Calculated properties

When orthorhombic SrZr2N3 [Immm] is calculated with r²SCAN, the density of electronic states at εF is 0.36 per eV per atom.
We ran r²SCAN on Sc3HfAl4 [Pmma] and found that its density of electronic states at εF is 0.57 per eV per atom.
When trigonal ordered ScPt2In0.5Al0.5 [P-3m1] is calculated with r²SCAN, the density of electronic states at εF is 0.59 per eV per atom.
We ran r²SCAN on orthorhombic Hf3NiIr2GaAl2 [Amm2] and found that its density of electronic states at εF is 0.27 per eV per atom.